Simulation summary

wurtzite AlN with 25% Y on the cation sublattice, the Y atoms occupying only every other basal plane, variable-cell relaxation to zero stress, Al₃₆Y₁₂N₄₈ supercell, single-domain state; r²SCAN+rVV10; e33^clamped-ion -0.53 C/m2; e33, ionic part 1.97 C/m2; clamped-ion elastic stiffness C33 384 GPa
Zn and V co-doped wurtzite AlN (4.17% and 2.08% of cation sites, respectively), unstressed single-domain crystal, disorder represented by a single Al₄₅Zn₂VN₄₈ quasirandom cell; r²SCAN+rVV10; e33^clamped-ion -0.48 C/m2; e33, ionic part 1.98 C/m2; clamped-ion elastic stiffness C33 466 GPa
polar Pca2₁ phase of ZrO₂ with 6.25 cat.% Ta and N on 3.12% of anion sites, cell and ions relaxed to zero stress, single Zr₃₀Ta₂O₆₂N₂ SQS cell, single-domain state, 1 along the long axis, 3 along P measured from the fluorite phase; r²SCAN+rVV10; e33^clamped-ion 0.66 C/m2; e33, ionic part -2.28 C/m2; clamped-ion elastic stiffness C33 432 GPa
Pca2₁ ZrO₂, (101) film, equibiaxial strain -1%, single domain, long axis labelled 1, polarization axis labelled 3 with its sense taken from the fluorite parent; r²SCAN+rVV10; e33^clamped-ion 0.66 C/m2; e33, ionic part -2.48 C/m2; clamped-ion elastic stiffness C33 428 GPa